Simulation summary

* antifluorite dirubidium selenide: diffusion Monte Carlo on cohesion (with LDA's fixed nodes) DMC atomization energy per atom 2.71 eV/atom; vs experimental value: cohesive energy 2.78 eV per atom (heats of formation)
* As8 Be7 Mg5 (C2/m): diffusion Monte Carlo on cohesion (with LDA's fixed nodes) DMC atomization energy per atom 3.15 eV/atom
* B2 C2 Mg1 (Pbcn): diffusion Monte Carlo on cohesion (with LDA's fixed nodes) DMC atomization energy per atom 5.96 eV/atom
* lithium fluoride (LiF): diffusion Monte Carlo on cohesion (with LDA's fixed nodes) DMC atomization energy per atom 4.45 eV/atom; vs experimental value: cohesive energy 4.39 eV per atom (NaCl structure)
* O6 Se2 Si1 (P63mc): diffusion Monte Carlo on cohesion (with LDA's fixed nodes) DMC atomization energy per atom 4.06 eV/atom
* CsSrBr3 (Pnma): diffusion Monte Carlo on cohesion (with LDA's fixed nodes) DMC atomization energy per atom 3.69 eV/atom
* cristobalite-like boron orthophosphate: diffusion Monte Carlo on cohesion (with LDA's fixed nodes) DMC atomization energy per atom 5.96 eV/atom
* Be2(BO3)F (R32): diffusion Monte Carlo on cohesion (with LDA's fixed nodes) DMC atomization energy per atom 6.21 eV/atom